| compound | space group | theory | remark | result |
|---|---|---|---|---|
| ordered Hf0.5Zr0.5O2 | #115 | WC | - | V/N 11.0 Å³/atom |
| LiAg2CuSe2 | #187 | PET-OMAD-S (machine-learned potential) | - | V/N 16.4 Å³/atom |
| InAl3S6 | Cm | MACE-MPA-0 (machine-learned potential) | - | V/N 20.6 Å³/atom |
| Zr3Ta5C8 | #166 | MACE-MPA-0 (machine-learned potential) | without LO-TO splitting | highest-frequency Γ mode without LO–TO splitting 686 cm^-1 |